Calculated properties

Q: What does DFT (PBE) give for ZrPtSn [F-43m]?
A: The density is 10.21 g/cm³, the mean distance to the nearest neighbour is 2.776 Å, the lattice constant a is 6.411 Å and the mean distance from the Zr site to its 4 nearest neighbours is 2.776 Å.